First-principles data

We ran PET-OMAD-S (machine-learned potential) on HgPbMg2Se4 in P3m1 (2 + 2 superlattice) and found that its formation enthalpy is -0.7 eV atom⁻¹.

We ran DFT-LDA on a 2D sheet of MoSTe (remark: doubtful) and found that its conduction band minimum below the vacuum level is 5.0 eV.

When SnPbSSe in P3m1 (2 + 2 superlattice) is calculated with vdW-DF-cx (remark: doubtful: it includes the strain energy of another functional's geometry), the formation enthalpy is -0.6 eV atom⁻¹.

When CdZnSeS in Pmm2 (1 + 1 superlattice) is calculated with revPBE, the harmonic average of the effective mass of holes over crystal directions is 0.261 m0.

We ran PET-OMAD-S (machine-learned potential) on ordered PdGe0.5Si0.5 in Pmc21 and found that its volume is 15 Å^3/atom.

When HfScN2 in P4/mmm (1 + 1 superlattice) is calculated with r2SCAN meta-GGA, the Debye temperature (elastic) is 664.8 K.

When Zn2SeS in P3m1 (2 + 2 superlattice) is calculated with DFT-LDA, the average electron effective mass is 0.13 m0.

When FeNiB2 in Pmc21 (1 + 1 superlattice) is calculated with DFT (PBEsol), the mass density is 7.363 g cm⁻³, the nearest-neighbor distance averaged over all atoms is 1.950 angstrom, the unit cell dimension a is 3.039 angstrom, the b-axis lattice constant is 3.902 angstrom, the lattice parameter c is 5.179 angstrom and the mean Fe–neighbor distance (7 nearest neighbors) is 2.103 angstrom.

When Zr3CN in R3m is calculated with r2SCAN meta-GGA, the electronic density of states near the Fermi level (within about 0.4 eV) is 0.492 states/eV per atom.

We ran DFT-LDA on a 2D sheet of Sb2Se2Te (two layers, parallel, Se over Te) and found that its theoretical Eg (direct) is 0.395 eV.

When HfZrCN in Pm (2 + 2 superlattice) is calculated with PET-MAD-S 1.6 (machine-learned potential), the formation enthalpy is -1.6 eV atom⁻¹.

We ran MACE-MPA-0 (machine-learned potential) on FePtNi2 in Pmm2 and found that its Debye temperature (elastic) is 401.9 K.